First-principles data

crystal  case  theory  mean distance to the nearest neighbour [Å]  distance between the film's outermost nuclei [Å]  shortest distance between two atoms [Å]
orthorhombic tungsten diphosphide  (010) surface plane, 22.4 Å thick  DFT (PBE)  2.288  21.44  2.160